[PBE0-D3(BJ)] the gas-phase reaction Sb(SMe)3 → Sb(SMe)2 + SMe: Sb-S internuclear distance to the outgoing ligand in the undissociated reactant = 2.425 Å, total Wiberg-Mayer bond order to the leaving ligand = 0.92, relaxed force constant of the bond that breaks = 166 N/m, Bader charge of the leaving ligand in the reactant = -0.39 e, vertical electronic dissociation energy (unrelaxed fragments) = 259 kJ/mol
[PBE0-D3(BJ)] gas-phase reaction SbH2(SMe) → SbH2 + SMe: Sb-S internuclear distance to the outgoing ligand in the undissociated reactant = 2.409 Å, total Wiberg-Mayer bond order to the leaving ligand = 0.98, relaxed force constant of the bond that breaks = 186 N/m, Bader charge of the leaving ligand in the reactant = -0.38 e, vertical electronic dissociation energy (unrelaxed fragments) = 247 kJ/mol